Simulation summary

| Formula | System | Functional | Mean in-plane Young's modulus of the sheet [N/m] |
|---|---|---|---|
| AgSbBr4 | sheet | r²SCAN | 12.43 |
| SnTeSe | sheet | GGA-PBE | 40.44 |